Calculated properties

Formula	Space group	System	Functional	Remark	Result	lab value
Nb3WO6	No. 146	-	HSE12	-	calculated energy band gap 0.00 eV	-
ordered Hg0.4Zn0.6S0.4Te0.6	No. 160	-	r²SCAN	without LO-TO splitting	highest Γ-point phonon frequency 317 cm^-1	-
Na2PbSnCl6	No. 146	-3% uniaxial strain along [0001]	GGA-PBEsol	-	energy relative to the unstrained structure 1.011 meV atom⁻¹; uniaxial stress (tension positive) -0.375 GPa	-
BaPtGaSn2	No. 44	-	r²SCAN+SOC	-	density of states within about 0.2 eV of the Fermi energy 0.359 states/eV per atom	-
Ga2Al2N3As	No. 35	-	PBEsol+D3(BJ)	-	calculated energy band gap 0.00 eV	-
ZrPtSe3Te	No. 156	-	rVV10	without LO-TO splitting	highest Γ-point phonon frequency 234 cm^-1	-
MgSnN2	No. 122	-	GGA-PBEsol	-	lowest ω_opt(Γ) (< 0 if imaginary) 161.7 cm^-1	-
Na8SeO3	No. 221	-	GGA-PBEsol	-	average ε∞ 3.678; long-wavelength refractive index n∞ averaged over polarisation directions 1.918; birefringence (ne − no) 0.000	-
Ba3Be3AsP2H3	No. 146	-	r²SCAN+D3(BJ)	doubtful: it includes the strain energy of another functional's geometry	formation energy from the elements -0.83 eV/atom	-
HfNi3	No. 221	-	HSE	-	calculated energy band gap 0.00 eV	-
ZrTe2	No. 166	-	HSE06+D3(BJ)	-	volume 29.1 Å3/atom	-
PbGe5Si2	Pmm2	-	SCAN	-	calculated energy band gap 0.00 eV	-
Cu2Ag3	No. 71	-	SevenNet-l3i5 (machine-learned potential)	without LO-TO splitting	highest Γ-point phonon frequency 175 cm^-1	-
AgCd2GaS4	I-42m	-	r²SCAN	without LO-TO splitting	highest Γ-point phonon frequency 338 cm^-1	-
Hf2ZnN	No. 166	-	DFT-LDA	-	calculated energy band gap 0.00 eV	-
Ir3Co2	No. 139	-	GGA-PBEsol	-	density of states within about 0.4 eV of the Fermi energy 1.276 states/eV per atom; electron spin polarization in an energy window around EF -3.34 %; highest Γ-point phonon frequency of the simulation cell 268.2 cm^-1; largest local magnetic moment (spin contribution) 0.954 μ_B	-
BaSrCaFeO5	Imm2	-	HSE	doubtful: the cell isn't fully relaxed	volume 14.0 Å3/atom	-
CsPbBr3	R-3c	-	optB88-vdW	-	calculated energy band gap 2.01 eV	-
Fr2Na3I2Cl3	No. 8	-	PET-MAD-S 1.6 (machine-learned potential)	-	bulk modulus 15 GPa	-
VFe2Ni	No. 123	at 2.5 GPa	PET-OMat-S (machine-learned potential)	-	lowest ω_opt(Γ) (< 0 if imaginary) 195.5 cm^-1	-
ZnAl2SiN4	No. 121	-	PBEsol+D3(BJ)	-	volume 10.2 Å3/atom	-
NiPtGe	No. 216	-	GGA-PBEsol	-	density of states within about 0.2 eV of the Fermi energy 0.564 states/eV per atom; average vF 5.166 10⁵ m/s	-
Li2TlPO4	No. 121	-	r²SCAN	-	volume 12.5 Å3/atom	-
chalcopyrite AgGaSe2	No. 122	at 3 GPa	B3PW91	-	calculated direct gap Eg,dir 1.764 eV	AgGaSe2 (I-42d) at ambient pressure: band gap = 1.83 eV (direct)